Computed values

Hf4RuRh3 (space group I4/mmm) | HSE06 | calculated band gap E_g: 0.00 eV
Hf₄TaNb₃N₄ (space group I4mm) | HSE06 | calculated band gap E_g: 0.00 eV
Ag₄Al₃ (space group R3m), (112̄0) facet, d_slab = 7.3 Å | LDA | calculated band gap E_g: 0.00 eV
LiPoO₂Br (space group P2₁/m), (010) facet, d_slab = 8.2 Å | HSEsol | calculated band gap E_g: 3.81 eV